Calculated properties

## trigonal Al3Ni2 (P-3m1), random distribution of nickel vacancies, concentration 30% on the nickel sublattice, 12.0 per 100 sites overall, frozen ions, orientationally averaged
LDA + Kubo-Greenwood on PBEsol geometries results
remark: not checked against measurements
ρ_0: 48.4 μΩ·cm
ρ_res/c (c = defect concentration): 4.0 μΩ cm per % of sites

## alpha-AlF3 (01-12), 5-fold coordinated site, ligand transfer F* + SiCl2(CH3)2 → Cl* + SiFCl(CH3)2, which hands Cl to a top Al atom (originally bonded to 5 F), A = 1.92 nm² per surface cell
rev-vdW-DF2//r2SCAN+rVV10 results
remark: r2SCAN+rVV10 missed its lab check on barriers
intrinsic barrier from the adsorbed state: 0.36 eV
energy of the transition state relative to the isolated reactants: -0.49 eV
E_a,rev (from the adsorbed products): 0.39 eV

## wurtzite OZn, complex formed by an In-for-Zn substitution and a Zn-site vacancy, charge +1, spin 1, about Cs symmetry, nucleus: In with 4 O at 1.99 to 2.14 Å, part of the defect, 4.57 Å from the atom with the most spin
DD-PBE0 on HSE06 geometries results
remark: the sign means little, as η is near 1
quadrupolar coupling constant C_Q of ¹¹⁵In: 228 MHz

## gas-phase reaction TiMeCl3 → TiCl3 + Me
a collision-limit estimate on PBE0-D3(BJ) results
remark: not checked against measurements
upper-limit estimate of log10(k_∞ / s⁻¹) at T = 200 °C: -5.5
upper-limit estimate of log10(k_∞ / s⁻¹) at T = 300 °C: -1.4
upper-limit estimate of log10(k_∞ / s⁻¹) at T = 400 °C: 1.4

## gaseous Zn4(OCH2tBu)4(Et)4 in the saturated vapor over solid Zn4(OCH2tBu)4(Et)4, crystal of discrete molecules packed in P42/n, 2 f.u. in the primitive cell
PBE0-D4//rev-vdW-DF2 results
remark: the same calculation in rev-vdW-DF2 missed its lab check on differences between like compounds; melting and decomposition are ignored; this method overstates metal-organics' vapor pressures, on average over tenfold; a very soft mode may overstate the entropy and pressure
mole fraction in the saturated vapor at a total pressure of 1 Torr: 0.99

## wurtzite GaN doped with 16.7% Gd on the cation sites, (0001)-oriented film at 0% biaxial strain, single Ga40Gd8N48 special quasirandom structure, monodomain
PBEsol results
remark: not checked against measurements
e33: 1.20 C/m2
e31: -0.54 C/m2
e15: -0.33 C/m2
clamped-film piezoelectric coefficient e31,f: -1.02 C/m2

## substitutional Na on the W site in freestanding 2H-WS2 monolayer
dielectric-dependent range-separated hybrid r2SCAN results
remark: such values missed their lab check
E(−1/−2) - E_VBM: 2.59 eV
E_CBM - E(−1/−2): 0.34 eV
vacuum-referenced (-1/-2) charge transition level: -3.84 eV

## aqueous [Ni(C5HF6O2)(H2O)4]⁺ ion, octahedral, triplet, ligand bound by 2 carbonyl O; ligand, in any protonation state: hexafluoroacetylacetonate
B3LYP-D4/C-PCM with no outer waters results
r(O–H) for the most positive H: 0.971 Å
ZPE correction: 431.7 kJ/mol
CN of Ni: 6

## (2×1) Ge(100) with one hydrogen atom chemisorbed on each atom of the surface dimers, etch step (*Ge)GeH3 + H(g) → *Ge• + GeH4(g) (H• breaking the last Ge-Ge back bond; once the site has reacted with 2 H2), 1.28 nm² slab model
r2SCAN+rVV10 results
remark: may include the relief of strain in an etched pit
change in supercell dipole along the outward surface normal, from the pre-reaction surface to the post-reaction surface free of gaseous products: 0.01 e Å

## Al substituting for Si at the (011) twin boundary in MnP-type NiSi, 3.01 solute atoms per nm²
r2SCAN + Landauer transport results
remark: this method missed its lab check on pure metals' clean boundaries; the solute hardly binds there; the solute's site lies off the boundary plane; may not be converged
segregation-induced change in GB specific resistance: 0.5 fΩ m²
RA product: 2.34 fΩ m²
mean electron reflectance: 56.8 %
Landauer conductance divided by cross-sectional area: 0.2429 ×10¹⁵ S/m²

## Au diffusion within the Σ5 symmetric tilt grain boundary with (210) boundary plane and [001] tilt axis in fcc Cu
PBEsol results
remark: the same calculation in r2SCAN missed its lab check
[001] diffusion activation energy, migration plus any defect formation: 1.34 eV
[1-20] diffusion activation energy, migration plus any defect formation: 1.34 eV
activation energy in the easiest direction minus the bulk value: -0.59 eV
Q_gb − Q_v + E_seg (minimum over directions, E_seg < 0 for segregation): -1.17 eV

## 4H-CSi, Au at an interstitial site, M_tot = 1 μ_B at q = 0, M_tot = 0 μ_B at q = -1, metastable state at q = 0
r2SCAN + one-dimensional multiphonon theory with HSE06 coupling results
remark: one charge is never the lowest (negative U); from an extrapolated curve; other routes probably dominate; such values missed their lab check badly, and real capture can be far faster
hole-capture cross section of the -1 charge state at 300 K, direct multiphonon process: 9.3e-24 cm²

## bare Ru(0001) slab, reaction Ru(acac)2(CO)2 → Ru(acac)2(CO)* + CO* (Ru(acac)2(CO)2 = bis(acetylacetonato)dicarbonylruthenium) at a full inhibitor layer of aniline (bound by aniline → C6H6N* + ½ H2; 1.9 per nm²), less one molecule per cell,, slab cell with a surface area of 1.57 nm²
optB88-vdW//r2SCAN+rVV10 results
remark: not checked against measurements
apparent barrier (transition state vs. separated reactants): -2.51 eV
transition-state energy relative to the adsorbed state: 0.11 eV
shift of the transition-state energy by the inhibitor, inhibited less uninhibited surface, each at its best site: 0.36 eV
adsorbed-product state energy with respect to the isolated reactants: -3.10 eV

## aqueous reaction in which H2O2 combined with NH3 oxidizes the silicon–silicon bond of Si(SiH3)(OH)2-SiH3 (a molecular model of silicon), multi-step oxidation pathway, 3 extra explicit waters, 1 mol L⁻¹ pre-associated etchant
ωB97M-V/SMD//B3LYP-D4 results
remark: this method missed its lab check
contribution of the gas-phase electronic energy to Δ‡G at T = 25 °C: -30.7 kJ/mol
solvation contribution to the Gibbs free energy of activation (implicit solvent, 25 °C): 7.6 kJ/mol
zero-point correction to the Gibbs free energy barrier at 25 °C: 13.9 kJ/mol
thermal enthalpy term in the activation free energy at 25 °C: -3.0 kJ/mol
contribution of the entropy of activation to ΔG‡ at 25 °C (−TΔS‡): 62.7 kJ/mol

## m-ZrO2 (110) slab in vacuum (P21/c, 8 cation layers), with 3 adsorbed HCl per face in a 39 Å² surface unit cell
r2SCAN+rVV10 results
remark: not checked against measurements
(d_1,2 − d_bulk)/d_bulk for cation planes numbered from the surface (mean over both sides of the slab): 6.9 %
(d_2,3 − d_bulk)/d_bulk for cation planes numbered from the surface (mean over both sides of the slab): -3.4 %
(d_3,4 − d_bulk)/d_bulk for cation planes numbered from the surface (mean over both sides of the slab): 3.5 %
(d_4,5 − d_bulk)/d_bulk for cation planes numbered from the surface (mean over both sides of the slab): -1.7 %

## a single Al adatom on Ir(111)
r2SCAN+rVV10 results
remark: this method missed its lab check on barriers
hopping diffusion barrier E_hop along the lowest-barrier direction: 0.267 eV